Calculated properties

formula & symmetry & case & theory & volume per atom [Å³/atom] \\
\hline
BiInS3 & Cmc21 & - & optB88-vdW & 27.7 \\
vacancy-ordered double perovskite Cs2HfBr6 & - & - & DFT-HSE06 & 38.3 \\
GaWCN & #156 & - & DFT-r2SCAN & 12.2 \\
YSc2InN & #123 & - & DFT-HSE06 & 19.2 \\
Cd3ZnSe4 & #38 & - & PET-OMat-S (machine-learned potential) & 28.3 \\
CrFe2GaC & P4/mmm & - & SevenNet-0 (machine-learned potential) & 11.1 \\
Hf2ZrVN4 & #25 & - & TM & 11.0 \\
Rb2LiBi & #63 & (001)-plane biaxial strain: -2% & r²SCAN+SOC & 40.6 \\
CsKPb2O3 & #5 & - & DFT-r2SCAN & 24.7 \\
CaCu3B2 & #191 & - & DFT-r2SCAN & 11.9 \\
Zr2CN4 & #164 & - & DFT (LDA) & 12.0 \\
MgCdZnMoO6 & R3 & - & r²SCAN+D3(BJ)-ATM & 11.1 \\
ZrV5N6 & P-3m1 & - & PET-OMAD-S (machine-learned potential) & 9.0 \\
Ca3As2P & #189 & - & DFT-r2SCAN & 25.5 \\
Ga2Hf2O7 & C2/m & - & SevenNet-l3i5 (machine-learned potential) & 12.7 \\
Cu3Ag & Cmmm & - & DFT-HSE06 & 13.6 \\
WSSe & R3m & at 6 GPa & rev-vdW-DF2 & 17.5 \\
Pb3Zn3Se5Te & #156 & - & r²SCAN+rVV10 & 30.3 \\
Hg3SSe2 & P3m1 & at 2 GPa & r²SCAN+D4 & 27.1 \\
InGa2Al2As5 & #119 & - & DFT-HSE06 & 24.0 \\
KLiWO4 & I-4 & - & DFT-HSE06 & 17.8 \\
Ca2AgCd & #123 & - & DFT-HSE06 & 27.6 \\
Sr2SiF8 & C2/m & - & DFT-r2SCAN & 14.1 \\
CuAl5 & P-3m1 & - & OFR2 & 15.0 \\